Ti4Si2CN (P-3m1)
functional: DFT (PBEsol)
electronic density of states near the Fermi level (within about 0.2 eV): 0.391 states/eV per atom
isotropic shear modulus μ (Hill approximation): 126.2 GPa
Young's modulus (Voigt–Reuss–Hill average): 308.9 GPa
C11: 316.4 GPa
C12: 100.3 GPa
C13: 123.7 GPa

Pt5Sn (C2/m)
functional: DFT (r2SCAN)
electronic density of states near the Fermi level (within about 0.2 eV): 0.685 states/eV per atom

Fe4HfSi3 (P4/mmm), under biaxial strain of -2% in the (001) plane
functional: SCAN
remark: doubtful: the average over energy may be far from the value at the Fermi level itself, and can even change the other way
electronic density of states near the Fermi level (within about 0.2 eV): 0.270 states/eV per atom

InGeTe2 (R-3m), +1% uniaxial strain along [1-100]
functional: vdW-DF3-opt1
electronic density of states near the Fermi level (within about 0.2 eV): 0.437 states/eV per atom
Fermi velocity averaged over the Fermi surface: 7.240 10⁵ m/s

infinite-layer SrCuO2 (P4/mmm)
functional: DFT (PBEsol)
electronic density of states near the Fermi level (within about 0.2 eV): 0.178 states/eV per atom
Fermi velocity averaged over the Fermi surface: 6.756 10⁵ m/s
Drude plasma energy ħω_p averaged over directions: 4.131 eV
ab-plane unscreened plasma frequency: 5.051 eV
ωp ∥ c: 0.413 eV
orientation-averaged ρλ product: 20.12 10⁻¹⁶ Ω m²

BaRh2GaAs (I4mm), under biaxial strain of +1% in the (100) plane
functional: LAK
electronic density of states near the Fermi level (within about 0.2 eV): 0.256 states/eV per atom

Ir2PtNi (I-4m2)
functional: BEEF-vdW
electronic density of states near the Fermi level (within about 0.2 eV): 1.270 states/eV per atom
Fermi velocity averaged over the Fermi surface: 3.174 10⁵ m/s

Sc2TiGeN (P4/mmm), in the Sc2TiSnN lattice
functional: hybrid DFT (HSE06)
electronic density of states near the Fermi level (within about 0.2 eV): 0.420 states/eV per atom
electron spin polarization in an energy window around EF: -5.44 %
max. atomic spin moment ms: 0.980 μ_B

Ta3MoSnP3 (Amm2), on the lattice of Ta3MoAsP3
functional: r²SCAN-L
electronic density of states near the Fermi level (within about 0.2 eV): 0.381 states/eV per atom

RhAl6Ge2 (P-62m)
functional: hybrid DFT (HSE06)
electronic density of states near the Fermi level (within about 0.2 eV): 0.157 states/eV per atom

MgAu3B (Amm2)
functional: DFT (r2SCAN)
electronic density of states near the Fermi level (within about 0.2 eV): 0.322 states/eV per atom
Drude plasma energy ħω_p averaged over directions: 6.380 eV
orientation-averaged ρλ product: 11.87 10⁻¹⁶ Ω m²

Fe2Ni (Fd-3m)
functional: DFT (PBEsol)
remark: doubtful
electronic density of states near the Fermi level (within about 0.2 eV): 0.856 states/eV per atom

MoSe2 (R-3m)
functional: rVV10
electronic density of states near the Fermi level (within about 0.2 eV): 0.358 states/eV per atom
Fermi velocity averaged over the Fermi surface: 3.489 10⁵ m/s

delta-Pd2Al3, at 4.5 gigapascals
functional: DFT (LDA)
electronic density of states near the Fermi level (within about 0.2 eV): 0.221 states/eV per atom

MgZr2Au3 (P4/mmm)
functional: DFT (LDA)
electronic density of states near the Fermi level (within about 0.2 eV): 0.792 states/eV per atom

Sc2RuAgC (P4/mmm)
functional: vdW-DF2
electronic density of states near the Fermi level (within about 0.2 eV): 0.603 states/eV per atom
isotropic shear modulus μ (Hill approximation): 54.68 GPa
Young's modulus (Voigt–Reuss–Hill average): 141.4 GPa
C11: 196.8 GPa
C12: 35.64 GPa
C13: 65.42 GPa